compound, symmetry, method, static dielectric constant κ
LiCa2AgP2, Pnma, r2SCAN meta-GGA, 33.2